Computed values

[r²SCAN] PbCd5S4Se2 (P3m1): lattice parameter a = 4.233 Å, c lattice constant = 21.61 Å, ρ = 5.226 g cm⁻³, average distance from each atom to its closest neighbor = 2.600 Å
[PBEsol] KNaPuCl6 (Cm): lattice parameter a = 12.26 Å, unit cell dimension b = 7.220 Å, c lattice constant = 7.058 Å, ρ = 3.323 g cm⁻³, average distance from each atom to its closest neighbor = 2.647 Å, ∠(a, c) of the conventional cell = 123.9 °
[HSE06+D3] Sn2S3Se (P-1): lattice parameter a = 6.624 Å, unit cell dimension b = 7.376 Å, c lattice constant = 7.377 Å, ρ = 4.640 g cm⁻³, average distance from each atom to its closest neighbor = 2.580 Å
[HSE06] FeGaAl (I4mm), at 4 GPa: lattice parameter a = 2.980 Å, c lattice constant = 8.231 Å, ρ = 6.934 g cm⁻³, average distance from each atom to its closest neighbor = 2.458 Å, shortest Ga–neighbor distance in the first coordination shell = 2.482 Å, longest center-to-vertex distance in the Ga coordination polyhedron = 2.980 Å
[PBEsol] RhCo7 (Fm-3m): lattice parameter a = 7.051 Å, ρ = 9.767 g cm⁻³, average distance from each atom to its closest neighbor = 2.493 Å
[r²SCAN] Ag3AuSe2 (R32): lattice parameter a = 7.377 Å, c lattice constant = 8.516 Å, ρ = 8.422 g cm⁻³, average distance from each atom to its closest neighbor = 2.641 Å [experimental value: Ag3AuSe2 (fischesserite, I4132): density 9.1 g/cm³ (X-ray density)]
[r²SCAN] Hf3ZrPd4Ge4 (Pm), biaxially strained by -1% in the (001) plane: lattice parameter a = 6.598 Å, unit cell dimension b = 3.900 Å, c lattice constant = 7.764 Å, ρ = 11.16 g cm⁻³, average distance from each atom to its closest neighbor = 2.600 Å, shortest Hf–neighbor distance in the first coordination shell = 2.733 Å
[r²SCAN] Hg2ZnSb2 (P3m1), biaxially strained by -1% in the (0001) plane: lattice parameter a = 4.339 Å, c lattice constant = 7.929 Å, ρ = 9.119 g cm⁻³, average distance from each atom to its closest neighbor = 2.860 Å, shortest Sb–neighbor distance in the first coordination shell = 2.750 Å, longest center-to-vertex distance in the Sb coordination polyhedron = 3.137 Å
[r²SCAN] Ti2HfVN4 (R3m): lattice parameter a = 3.045 Å, c lattice constant = 29.41 Å, ρ = 8.040 g cm⁻³, average distance from each atom to its closest neighbor = 2.132 Å, shortest V–neighbor distance in the first coordination shell = 2.105 Å, longest center-to-vertex distance in the V coordination polyhedron = 2.120 Å
[HSE06+D3] AgCN (R3m), +0.5% biaxial strain in the (11-20) plane: lattice parameter a = 6.332 Å, c lattice constant = 5.264 Å, ρ = 3.668 g cm⁻³, average distance from each atom to its closest neighbor = 1.452 Å, shortest C–neighbor distance in the first coordination shell = 1.160 Å, longest center-to-vertex distance in the C coordination polyhedron = 1.160 Å [experimental value: unstrained AgCN (R3m): density 3950 kg/m³, or 3.95 g/cm³ (298 K); unstrained AgCN (trigonal, R3m): a = 6.005, c = 5.257 Å]
[r²SCAN] Ti2GaC MAX phase (P63/mmc), biaxially strained by +3% in the (11-20) plane: lattice parameter a = 3.132 Å, c lattice constant = 13.76 Å, ρ = 5.147 g cm⁻³, average distance from each atom to its closest neighbor = 2.311 Å, shortest C–neighbor distance in the first coordination shell = 2.115 Å, longest center-to-vertex distance in the C coordination polyhedron = 2.158 Å [experimental value: unstrained Ti2GaC (MAX phase, P63/mmc): a = 3.07, c = 13.52 Å]
[PBEsol] Mn3Pd4In (I4/mmm), at 8 GPa (remark: not the ground state): lattice parameter a = 4.021 Å, ρ = 10.25 g cm⁻³, average distance from each atom to its closest neighbor = 2.648 Å, shortest In–neighbor distance in the first coordination shell = 2.719 Å, longest center-to-vertex distance in the In coordination polyhedron = 2.844 Å, dilatation ΔV/V = -4.754 %
[r²SCAN] Ta2NiPt (Pmm2), at 2 GPa: lattice parameter a = 2.741 Å, unit cell dimension b = 4.526 Å, c lattice constant = 4.885 Å, ρ = 16.87 g cm⁻³, average distance from each atom to its closest neighbor = 2.717 Å, mean distance between the tantalum site and the 12 closest atoms = 2.785 Å
[r²SCAN] Ba3Mn2FeO9 (P3m1): lattice parameter a = 5.564 Å, c lattice constant = 6.835 Å, ρ = 6.540 g cm⁻³, average distance from each atom to its closest neighbor = 2.055 Å, shortest Fe–neighbor distance in the first coordination shell = 1.903 Å, longest center-to-vertex distance in the Fe coordination polyhedron = 2.116 Å
[r²SCAN] Ba3Ni2O6 (I4/mmm): lattice parameter a = 3.902 Å, c lattice constant = 21.58 Å, ρ = 6.321 g cm⁻³, average distance from each atom to its closest neighbor = 2.158 Å, shortest Ba–neighbor distance in the first coordination shell = 2.724 Å, longest center-to-vertex distance in the Ba coordination polyhedron = 2.802 Å
[r2SCAN+D3(BJ)] 2H-TaS2, +1.2% uniaxial deformation along [1-100]: lattice parameter a = 3.346 Å, c lattice constant = 12.09 Å, ρ = 7.001 g cm⁻³, average distance from each atom to its closest neighbor = 2.465 Å, shortest S–neighbor distance in the first coordination shell = 2.465 Å, longest center-to-vertex distance in the S coordination polyhedron = 2.477 Å [experimental value: unstrained TaS2 (2H(a), P63/mmc): a = 3.315, c = 12.1 Å; unstrained TaS2 (hexagonal, P63/mmc): density 6.86 g/cm³]